Computed values

r²SCAN run on InGaZnO4 (amorphous), O atom (bonded to 2 In and 1 Ga; 3.49 Å from the defect) at interstitial H (charge +1; as a hydroxyl; nearest metals Zn at 2.5 Å, Zn at 2.5 Å, In at 2.6 Å, In at 2.8 Å and In at 3.1 Å) (remark: not checked against measurements; a learned potential made the glass; includes a lasting rearrangement of the glass; without the cell's charged background, about 0.2 eV higher per unit of positive charge; with the core hole its sign may differ) finished: initial-state O 1s core-level shift (CLS) from the mean O binding energy in the defect-free film = -0.30 eV, initial-state O 1s core-level binding energy shift relative to the same atom in the defect-free structure = 0.10 eV
HSE06 + Boltzmann transport with a constant mean free path run on SrAuCd [Pnma], r2SCAN structure, axes b < a < c (remark: the same calculation in r2SCAN missed its lab check) finished: 1/(e·abs(mean RH)) at 295 K = 4.60 ×10²² cm⁻³, Hall mobility at 295 K divided by the mean free path in nm = 0.735 cm2/V·s
LAK on r2SCAN geometries run on a-InGaZnO (In:Ga:Zn = 4:1:1), In atom (bonded to 5 O; 3.29 Å from the defect) at an O vacancy holding one H (charge +1; as H on metal; the missing O was bonded to 2 In and 1 Ga; nearest metals In at 2.0 Å, In at 2.2 Å, Ga at 2.9 Å, In at 3.3 Å and In at 3.9 Å) (remark: such values missed their lab check, which had only other elements; a learned potential made the glass; includes a lasting rearrangement of the glass) finished: C_Q(¹¹⁵In) = 118 MHz
HSE06 run on cubic In2O3, N incorporated on the O sublattice (N_O), in its lowest form at each charge (remark: not checked against measurements) finished: trace of the relaxation volume tensor for q = +2, EF at the VBM = 6.9 Å³, relaxation volume in charge state +2 with the Fermi level at the conduction band minimum = 18.8 Å³
transition-state theory on PBE0-D3(BJ) on r2SCAN+rVV10 geometries run on amorphous Si3N4, one Kr atom (remark: not checked against measurements; a learned potential made the glass; uncertain by an order of magnitude or more; a real film may be far more permeable; in some cells a lower path may be missing) finished: log10 P (P in mol m⁻¹ s⁻¹ Pa⁻¹, dilute gas, 25 °C, median of 5 cells) = -157.1, log10 P (P in mol m⁻¹ s⁻¹ Pa⁻¹, dilute gas, 200 °C, median of 5 cells) = -104.5, log10 P (P in mol m⁻¹ s⁻¹ Pa⁻¹, dilute gas, 400 °C, median of 5 cells) = -77.9, log10 P (P in mol m⁻¹ s⁻¹ Pa⁻¹, dilute gas, 900 °C, median of 5 cells) = -51.0
r2SCAN+rVV10 on r2SCAN geometries run on Mo [Im-3m], cleavage along the (110) plane, cut between atomic planes 2.23 Å apart (remark: not checked against measurements) finished: work of cleavage into two relaxed (1×1) surfaces = 6.68 J/m2, rigid W_sep (both faces together, unrelaxed) = 6.87 J/m2, peak cohesive stress in unrelaxed cleavage, approximated by the stress at r2SCAN's peak-stress opening = 41.0 GPa
r2SCAN + a Boltzmann size-effect model run on h-Al2Ti, (100) top surface, current along [001], single crystal with fully diffuse surfaces, with the a axis shorter than b (remark: not checked against measurements; its bulk resistivity comes from a calculation that missed its lab check) finished: square-wire resistivity at 295 K and 5 nm linewidth = 66.2 μΩ-cm, square-wire resistivity at 295 K and 10 nm linewidth = 44.6 μΩ-cm, square-wire resistivity at 295 K and 20 nm linewidth = 33.2 μΩ-cm
rev-vdW-DF2 run on surface decomposition of CH3CO* to CH2CO* + H* on the Si termination of CoSi2(111) (remark: not checked against measurements) finished: energy of reaction with all species adsorbed separately = 0.16 eV
PBEsol on rescaled r2SCAN geometries run on NbP [I41md], free-standing 0.67 nm thick (100) film, 4 atomic layers, 300 K, current along [010] (remark: not checked against measurements) finished: width-normalized ballistic conductance at ΔEF = -0.2 eV = 4.24 G₀/nm, width-normalized ballistic conductance at ΔEF = -0.1 eV = 3.64 G₀/nm, width-normalized ballistic conductance at ΔEF = +0.1 eV = 4.69 G₀/nm, width-normalized ballistic conductance at ΔEF = +0.2 eV = 3.54 G₀/nm
RPBE//rev-vdW-DF2 run on reaction Ru(C2H5)Cp(CO)2* → Ru(C2H4)Cp(CO)2* + H* on Ru(0001) precovered with 5.0 C2H5 per nm², 1.59 nm² cell (remark: the layer rearranges into a higher form than its reference, and a lower one may exist; the search may have missed a lower arrangement of the layer) finished: saddle-point energy with respect to the gaseous reactant = 4.06 eV
r2SCAN+rVV10 run on a-SiO2 with 4.1 Si-CH3 groups/nm², etch step (*O)3Si(CH3) + HF(g) + NH3(g) → (*O)3SiF + CH4(g) + NH3(g) (HF replacing CH3, with NH3 as the proton's relay), at the Si that starts bonded to O at 1.62, O at 1.64, O at 1.67 and C at 1.85 Å, whose 1.85 Å bond breaks, 1.45 nm² cell (remark: one patch of a glass that a learned potential made; one site of one small amorphous model) finished: ΔZPE‡ (relative to the adsorbed state) = -0.06 eV, ΔZPE (separated reactants → TS) = 0.10 eV, zero-point vibrational energy (ZPVE) correction to the coadsorption energy of the two unreacted molecules = 0.16 eV
vdW-DF2 run on OH on Ir(111) with one fcc-hollow O per four surface Ir atoms in a (2×2) arrangement, coverage 0.98 per nm², intact (remark: not checked against measurements) finished: E_slab+ads − E_slab − E_ads,free = -2.53 eV